A 2D sheet of Zr<sub>2</sub>SnPtS<sub>8</sub> in C2/m (layer number N = 1) was studied in SevenNet-0+D3(BJ) (machine-learned potential), where its energy of cleavage equals 0.45 J m-2.
Within r2SCAN+D3(BJ), a 2D sheet of 10H-PbI<sub>2</sub> (3-layer slab) is found to have a CBM depth below vacuum of 3.77 eV.
Cs<sub>6</sub>OBr<sub>4</sub> in R-3c was studied in DFT (PBEsol), where its formation energy per atom equals -1.70 eV per atom.
A neutral Se vacancy (site 1 of 3) in Nb2SSe3 in P3m1 (24-atom cell) was studied in PBE+D3(BJ), where its avg. 1NN radial relaxation around the defect (+ outward, − inward) equals 0.180 angstrom and its maximum change in position of a host atom equals 0.368 angstrom.